Computed values

Experiment gives Cu0.5In2.5S4 (alloy, spinel, Fd-3m) a density of 4.85 g/cm³ (X-ray density).
Task: estimate the r²SCAN+rVV10 result for spinel CuIn₅S₈.
Answer: mass per unit volume 4.87 g/cm3, energy relative to the most stable decomposition products -15 meV per atom and cohesive energy E_c 3.73 eV atom⁻¹

Q: What does r²SCAN+D4 give for MoSb₃ [No. 64]?
A: The mass per unit volume is 8.35 g/cm3, the energy relative to the most stable decomposition products is 41 meV per atom and the N(E_F) is 0.36 per eV per atom.

Task: estimate the r²SCAN+rVV10 result for CsN₄O₂Pa₃ [No. 15].
Answer: mass per unit volume 8.50 g/cm3 and cohesive energy E_c 6.98 eV atom⁻¹

Task: estimate the r²SCAN+rVV10 result for HgK₂PbS₄ [No. 121].
Answer: mass per unit volume 5.00 g/cm3, energy relative to the most stable decomposition products 76 meV per atom and cohesive energy E_c 3.00 eV atom⁻¹

Q: What does r2SCAN give for Hf₄KNORbSb₄ [No. 123]?
A: The mass per unit volume is 7.12 g/cm3, the energy relative to the most stable decomposition products is 30 meV per atom, the cohesive energy E_c is 4.94 eV atom⁻¹ and the N(E_F) is 0.22 per eV per atom.

Task: estimate the r2SCAN result for C₃Nb₂W [No. 189].
Answer: mass per unit volume 10.04 g/cm3, energy relative to the most stable decomposition products 321 meV per atom, cohesive energy E_c 7.45 eV atom⁻¹ and N(E_F) 0.64 per eV per atom

Q: What does r²SCAN+rVV10 give for AlBiS₃ [No. 11]?
A: The mass per unit volume is 4.34 g/cm3, the energy relative to the most stable decomposition products is 62 meV per atom and the cohesive energy E_c is 3.90 eV atom⁻¹.

Task: estimate the r2SCAN result for KMnS₂ [No. 119].
Answer: mass per unit volume 2.83 g/cm3, energy relative to the most stable decomposition products 120 meV per atom, cohesive energy E_c 3.56 eV atom⁻¹ and N(E_F) 0.41 per eV per atom

Task: estimate the r²SCAN+rVV10 result for H₄InNSSe [No. 5].
Answer: mass per unit volume 3.24 g/cm3 and cohesive energy E_c 3.32 eV atom⁻¹

Task: estimate the r²SCAN+rVV10 result for Li4CdSi2Te3Se4 [C2].
Answer: mass per unit volume 4.11 g/cm3, energy relative to the most stable decomposition products 17 meV per atom and cohesive energy E_c 3.37 eV atom⁻¹

Task: estimate the r2SCAN result for Ba₂Cs₂Nb₂O₁₀Ti [No. 64].
Answer: mass per unit volume 5.40 g/cm3, energy relative to the most stable decomposition products 68 meV per atom and cohesive energy E_c 5.96 eV atom⁻¹

Q: What does r²SCAN+rVV10 give for CsS₄Y₃ [No. 166]?
A: The mass per unit volume is 4.47 g/cm3, the energy relative to the most stable decomposition products is 9 meV per atom, the cohesive energy E_c is 5.50 eV atom⁻¹ and the N(E_F) is 0.33 per eV per atom.

Q: What does r²SCAN0 give for Al₁₅AsBeHf₇O₄₀ [No. 1]?
A: The mass per unit volume is 5.65 g/cm3 and the energy relative to the most stable decomposition products is 122 meV per atom.

When Mg3O8V2 (Cmce) is measured, the density is 3.473 g/cm³ (orthorhombic, calculated from unit cell, X-ray).
Q: What does r²SCAN+rVV10 give for Mg₃O₈V₂ [No. 64]?
A: The mass per unit volume is 3.55 g/cm3, the energy relative to the most stable decomposition products is -31 meV per atom and the cohesive energy E_c is 5.81 eV atom⁻¹.

Experiment gives PrGaO3 (perovskite, Pnma) a density of 7.399 g/cm³ (from unit-cell volume).
Task: estimate the r²SCAN+U result for PrGaO3 [R-3c].
Answer: mass per unit volume 7.40 g/cm3 and energy relative to the most stable decomposition products 6 meV per atom

In experiments on AsCu3 (domeykite, I-43d), the density is 7.95 g/cm³ (calculated from cell, X-ray).
Task: estimate the PBEsol result for AsCu₃ [No. 194].
Answer: mass per unit volume 8.75 g/cm3, energy relative to the most stable decomposition products 33 meV per atom and N(E_F) 0.27 per eV per atom

Task: estimate the r²SCAN+rVV10 result for ClCs₂F₄O₂Ta [No. 36].
Answer: mass per unit volume 4.63 g/cm3, energy relative to the most stable decomposition products 131 meV per atom and cohesive energy E_c 4.82 eV atom⁻¹

Q: What does r2SCAN give for Mo₂SbTi [No. 129]?
A: The mass per unit volume is 7.99 g/cm3, the energy relative to the most stable decomposition products is 129 meV per atom, the cohesive energy E_c is 4.78 eV atom⁻¹ and the N(E_F) is 0.56 per eV per atom.

Q: What does r2SCAN give for Ni₂SnZr₂ [No. 127]?
A: The mass per unit volume is 8.14 g/cm3, the energy relative to the most stable decomposition products is 46 meV per atom, the cohesive energy E_c is 5.38 eV atom⁻¹ and the N(E_F) is 0.46 per eV per atom.

Task: estimate the r2SCAN result for MnRuGa2 [Fm-3m].
Answer: mass per unit volume 8.90 g/cm3, energy relative to the most stable decomposition products 79 meV per atom, cohesive energy E_c 4.08 eV atom⁻¹ and N(E_F) 0.46 per eV per atom

Q: What does r²SCAN+U give for Fe₄O₁₃Sr₆ [No. 65]?
A: The mass per unit volume is 5.23 g/cm3 and the energy relative to the most stable decomposition products is 2 meV per atom.

Q: What does r2SCAN give for BaLa3W3ReN12 [R3]?
A: The mass per unit volume is 9.16 g/cm3 and the energy relative to the most stable decomposition products is 53 meV per atom.

In experiments on Lu2PbS4 (phase not stated), the density is 6.964 g/cm³ (orthorhombic, X-ray density).
Q: What does r²SCAN+rVV10 give for Lu₂PbS₄ [No. 62] (spin-restricted)?
A: The mass per unit volume is 6.92 g/cm3 and the cohesive energy E_c is 5.32 eV atom⁻¹.

Task: estimate the r2SCAN result for Pt₅SnY₁₀ [No. 125].
Answer: mass per unit volume 8.23 g/cm3, energy relative to the most stable decomposition products 29 meV per atom, cohesive energy E_c 5.58 eV atom⁻¹ and N(E_F) 0.74 per eV per atom